Computed values

monoclinic InAlTe3(010) slab (P21/c), 12.2 Å film; HSE03; conduction band minimum below the vacuum level 4.5 eV
BaPtAuBi2 (P21/m), (100) surface, 10.0 Å film; HSE06 (remark: doubtful: it includes the strain energy of another functional's geometry); E_surf 0.5 J/m^2
orthorhombic MgYAl4(100) slab (Immm), 4.5 Å film; r²SCAN; mean nearest-neighbour distance 2.805 angstrom; z_max − z_min of the slab's atomic positions 2.607 angstrom; minimum nearest-neighbour distance 2.673 angstrom
monoclinic BaAgSbSe3(010) slab (P21/m), 4.2 Å film; HSE06; calculated Eg^dir 2.351 eV
Fe6Co2N, thin film exposing the (101) face, about 8 Å thick (on the ordered crystal's own axes), with Mn for the outermost Co; PBEsol; calculated band gap 0.0 eV
monoclinic copper diphosphide (CuP2) (P21/c); MACE-MPA-0 (machine-learned potential); heat of formation -0.1 eV/atom [measured: formation enthalpy -121 kJ/mol (298.15 K)]
rhombohedral Ta2NbWC3 (R3m), Nb-site Ti, 1 in 4; MACE-MPA-0 (machine-learned potential); energy of substitution -0.9 eV
tetragonal silica (SiO2) (I41/amd), O-site N (site 1 of 3), 3.12% N; PBEsol; net spin magnetisation per cell 1 μB; maximum local spin moment 0.551 μB
trigonal Rb2KAt3 (P-3m1); LDA; calculated largest energy gap near the Fermi level 2.763 eV; calculated occupied-unoccupied gap 2.763 eV
monoclinic La6Ru2Zn (C2/m), Zn-site Al, 1 in 4; SOGGA (remark: doubtful: it includes the strain energy of another functional's geometry); energy of substitution -0.1 eV
InGaSTe, isolated sheet; r2SCAN+D4 (remark: doubtful); conduction band minimum below the vacuum level 4.3 eV
tetragonal Pt5Cu4 (I4/mmm); r2SCAN+SOC; mean density of states in a window of roughly ±0.2 eV centred on EF 0.858 states/eV per atom
orthorhombic Mn2Fe3Al3 (Immm); PBEsol; mean density of states in a window of roughly ±0.2 eV centred on EF 0.669 states/eV per atom; GH 138.4 GPa; aggregate Young's modulus Y (VRH) 343.1 GPa; Poisson's ratio (Hill) 0.239; polycrystalline longitudinal elastic wave velocity vl 7.764 km/s; polycrystalline transverse sound velocity 4.545 km/s
trigonal Ta2W2Mo3P7 (P3m1), neutral interstitial Ta, 56-atom cell; r²SCAN; maximum host-atom displacement Δr_max 1.679 angstrom
cubic Fr2ScInCl6(110) slab (Fm-3m), 11.6 Å film; r²SCAN; E_surf 0.2 J/m^2
Y2Ir3Rh (R-3m), Au substituting for Rh, 1 in 4; PBEsol; mean density of states in a window of roughly ±0.4 eV centred on EF 0.720 states/eV per atom